First-principles data

* ReSTe(001) surface in F-43m, 5.0 Å thick film: SevenNet-0 (machine-learned potential) surface energy per unit area 0.26 J m-2
* Mg3ZnCd2Te6 in Cm, (010) surface, 13.6 Å film: PBEsol surface energy per unit area 0.32 J m-2
* Sr4Pt3AuAs4 in Pmm2, neutral missing arsenic atom (site 3 of 4), 24-atom simulation cell, with respect to the elemental phases: PET-MAD-S 1.6 (machine-learned potential) E_f 2.70 eV
* A-lanthanum sesquioxide: LDA calculated smallest direct gap 3.820 eV [experimental value: La2O3 (C-form, Ia-3): optical gap 5.6 eV (film, onset of strong absorption, UV absorption edge)]
* rhombohedral nickel sulphide, neutral nickel-on-sulfur antisite, Ni-rich limit, 30-atom supercell: r2SCAN (remark: doubtful: it includes the strain energy of another functional's geometry) E_f 1.51 eV
* BiSbSeTe2(010) surface in Cm, 6.4 Å thick film: PBEsol surface energy per unit area 0.47 J m-2
* Pt2CuAl in P4/mmm, Pb substituting for Pt, 1 in 16: PBE DOS within ~0.4 eV of EF 0.262 states/eV per atom
* Mg3CTe in Pm-3m, neutral missing tellurium atom, 40-atom simulation cell, with respect to the elemental phases: PW91 (remark: doubtful: it includes the strain energy of another functional's geometry) E_f 3.17 eV
* InGaAsSb in P3m1, (11-20) surface, 6.4 Å film: PBEsol average nearest-neighbor distance 2.533 Å, film thickness (nucleus to nucleus) 4.828 Å, shortest interatomic contact 2.409 Å
* BaTiNi2Sb2(11-20) surface in R3m, 6.4 Å thick film: PBEsol surface energy per unit area 1.12 J m-2
* wurtzite magnesium telluride, neutral magnesium self-interstitial, 36 atoms/cell: r²SCAN+D4 calculated maximum gap around the Fermi energy 1.960 eV, calculated gap between the highest occupied and lowest unoccupied levels 0.336 eV [experimental value: undoped MgTe (β, wurtzite, P63mc): band gap 3.49 eV (direct)]
* HfZr2TiN4 in P2/m, lead replacing zirconium (site 2 of 2), 1 out of 8: PBE DOS within ~0.4 eV of EF 0.348 states/eV per atom